{"compound": "NaGaOSe", "space_group": "P-62m, #189", "method": "the Bethe-Salpeter equation (on r2SCAN's bands)", "BSE binding energy of the lowest singlet exciton [eV]": 0.498, "energy of the first bright exciton relative to the lowest singlet exciton [meV]": 0.000, "energy of the first non-dark singlet exciton relative to the lowest singlet [meV]": 0.000, "total oscillator strength f_tot of the first bright exciton [per nm³]": 2.93, "lowest bright exciton oscillator strength for optimally polarised light [per nm³]": 8.8}